| crystal | symmetry | system | functional | remark | result |
|---|---|---|---|---|---|
| a-SiO2 slab with 4.1 surface OH per nm² | - | reaction O-H* + RuCp2 → O-Ru(C5H5)* + CpH (RuCp2 = bis(cyclopentadienyl)ruthenium) at a full inhibitor layer of butylphosphonic acid (bound by BuPO3H2 + OH* → PC4H10O3* + H2O; 3.4 per nm²), less one molecule per cell,, 1.45 nm² surface unit cell, gas-phase pressure of 10 Pa | transition-state theory on optB88-vdW//r²SCAN+rVV10 | not checked against measurements; an unconfirmed saddle; one patch of a glass that a learned potential made; the separated products may be too high; the slab has a lower form; with estimated vibrations | log10 of the net rate per site in s⁻¹ at 150 °C, for this reaction in the absence of competing ones -16.1; log10 of the net rate per site in s⁻¹ at 250 °C, for this reaction in the absence of competing ones -11.0; log10 of the net rate per site in s⁻¹ at 350 °C, for this reaction in the absence of competing ones -9.0 |
| IrF6* + Zn* → IrF5* + ZnF* on Ir(111) | - | - | rev-vdW-DF2 | this method missed its lab check; the top lies below the separated reactants or products | activation energy relative to the separately adsorbed reactants -0.01 eV |
| NbP | I4_1md | freestanding 0.93-nm-diameter nanowire oriented along the [110] direction, modeled as a periodic Nb10P10 cell of 20 atoms | r2SCAN meta-GGA | partly reconstructed from the ideal cut; magnetic here, unlike the bulk, perhaps spuriously; functionals differ widely on its moments; another spin state competes | maximum atomic magnetic moment 0.10 μ_B; lowest signed atom-resolved magnetic moment (positive along the largest moment) 0.00 μ_B; Σμ_i over all atoms in the 20-atom cell 0.60 μ_B |
| clean m-ZrO2(-111) | - | surface O atom (bonded to 3 Zr, and to Hf of the adsorbate; 0.4 Å below the adsorbate-free surface's top heavy atom) beside intact adsorbed Hf(NMe2)4, coverage 0.75 × 10¹⁴ cm⁻² | PBEsol ΔSCF on r²SCAN+rVV10 geometries | its lab check passed, but had no case like this | binding energy Eb of the oxygen 1s level with respect to the vacuum level of the surface without adsorbates (calibrated to one measured line) 535.17 eV; O 1s core-level shift with respect to the substrate line -0.17 eV |
| gas-phase reaction WCl5 + NH3 → WCl4(NH2) + HCl | - | - | transition-state theory on ωB97M(2)//PBE0-D3(BJ) | not checked against measurements; spin-orbit coupling is treated only roughly; the barrier from the reactants' complex may be much higher | log10 of the rate per molecule in s⁻¹ at a co-reactant partial pressure of 100 Pa and 200 °C 0.7; log10 of the rate per molecule in s⁻¹ at a co-reactant partial pressure of 100 Pa and 300 °C 1.0; log10 of the rate per molecule in s⁻¹ at a co-reactant partial pressure of 100 Pa and 400 °C 1.3 |
| gas-phase ion-pair formation e⁻ + BH(NEtMe) → B(NEtMe)⁺ + H⁻ + e⁻ | - | - | r²SCAN-D4//ωB97X-D3(BJ) | not checked against measurements | thermodynamic threshold (T = 0 K) 10.21 eV |
| amorphous InGaZnO4 | - | Zn atom (bonded to 4 O; 2.71 Å from the defect) at interstitial H (charge +1; as a hydroxyl; nearest metals In at 2.6 Å, Ga at 2.7 Å, Zn at 2.7 Å, Zn at 2.8 Å and Ga at 3.0 Å) | LAK on r²SCAN geometries | such values missed their lab check; a learned potential made the glass | ⁶⁷Zn quadrupolar coupling constant C_Q 27.6 MHz |
| zinc blende BP | F-43m | Si interstitial, q = +2, defect density 1×10²⁰ cm⁻³, without phonon-carrier scattering | r²SCAN + T-matrix and Boltzmann transport | this method missed its lab check on dopants that give free carriers | average phonon-defect scattering rate at 1.5 THz due to force-constant changes only 0.072 ns⁻¹; average phonon-defect scattering rate at 2 THz due to force-constant changes only 0.23 ns⁻¹; average phonon-defect scattering rate at 3 THz due to force-constant changes only 1.3 ns⁻¹; average phonon-defect scattering rate at 4 THz due to force-constant changes only 4.7 ns⁻¹; average phonon-defect scattering rate at 6 THz due to force-constant changes only 42 ns⁻¹; average phonon-defect scattering rate at 8 THz due to force-constant changes only 110 ns⁻¹ |
| 4H-SiC | - | substitutional P impurity at the Si site, 4H, Si(k) site, q = +1, defect concentration 1×10²⁰ cm⁻³, free-carrier scattering neglected | PBEsol (partly with r²SCAN force constants) + T-matrix and Boltzmann transport | the same calculation in r2SCAN missed its lab check on dopants that give free carriers | mean phonon-defect scattering rate at 2 THz (mass perturbation only) 0.00088 ns⁻¹; mean phonon-defect scattering rate at 3 THz (mass perturbation only) 0.0047 ns⁻¹; mean phonon-defect scattering rate at 4 THz (mass perturbation only) 0.016 ns⁻¹; mean phonon-defect scattering rate at 6 THz (mass perturbation only) 0.12 ns⁻¹; mean phonon-defect scattering rate at 8 THz (mass perturbation only) 0.85 ns⁻¹; mean phonon-defect scattering rate at 12 THz (mass perturbation only) 1.8 ns⁻¹ |
| wurtzite AlN | P63mc | Ti on Al's site, charge +1 | r2SCAN meta-GGA | such values missed their lab check, which had only other elements | Al 2p binding-energy shift from the defect-free crystal in the initial-state approximation (average of 10 atoms 3.1 Å from the defect center) 0.58 eV |
| bare W(110) | - | Mo(CO)6 adsorbed on a full inhibitor layer of 3-hexyne (bound by hexyne → C6H9* + ½ H2; 3.4 per nm²), 1.48 nm² cell | r²SCAN+rVV10 | - | minimum C(molecule)–H(inhibitor) distance 2.62 Å; height of the precursor Mo atom above the topmost heavy atom of the undisturbed layer 3.4 Å; net Bader charge of the adsorbed molecule -0.03 e |
| the gas-phase protolysis Ni(CH2CHCH2)2 + N2H4 → Ni(CH2CHCH2)(NH2NH) + CH3CHCH2 | - | - | ωB97M-V//ωB97X-D3(BJ) | this method missed its lab check on activation energies | activation enthalpy at 298 K relative to the separated reactants on the singlet surface 69.5 kJ mol⁻¹ |
| the gas-phase dissociation GeCl2(OH)2 → GeCl(OH)2 + Cl | - | - | ωB97M-V//ωB97X-D3(BJ) | not checked against measurements | bond dissociation energy at 0 K 3.97 eV |
| O vacancy at the 180° domain wall on (100) in polar orthorhombic (Pca2₁) HfO2 | - | with the tetragonal pattern reversed and the polar layers in register, charge 0, defect at (0.25, 0.75, 0.25) of the non-polar parent's cell, 3-fold O site, one defect per 51 Å² of wall, wall moving with oxygen crossing the cation plane | HSE06 on r²SCAN+rVV10 geometries | not checked against measurements; the wall slides freely from some places | overall energy barrier for the domain wall to pass the defect, easier direction 0.436 eV; highest overall energy barrier for domain-wall motion past the defect in the harder direction 0.459 eV |
| Si(100)-(2×1):H, one H per surface dimer atom | - | reaction Si-H* + Si(nPr)Cl3 → Si-Si(nPr)Cl2* + HCl (ligand exchange on a hydrogen-ended surface), surface cell area 1.18 nm² | rev-vdW-DF2//r²SCAN+rVV10 | not checked against measurements | adsorption energy before reaction (negative if bound) -0.39 eV; reaction energy from separated reactants to separated products 0.40 eV; reaction energy from separated reactants to adsorbed products, before desorption 0.18 eV; energy needed to release the adsorbed product into the gas phase 0.22 eV |
| LiNbO3 | R3c | LiNbO3 structure, (0001) biaxial tension, equal in-plane strains, zero out-of-plane normal stress | r2SCAN meta-GGA | past the first instability in r2SCAN | relative volume change at 6% biaxial strain 9.5 %; relative volume change at 8% biaxial strain 13.4 %; relative volume change at 8.5% biaxial strain 14.4 %; relative volume change at 9% biaxial strain 15.7 %; relative volume change at 10% biaxial strain 18.0 %; relative volume change at 12% biaxial strain 23.3 % |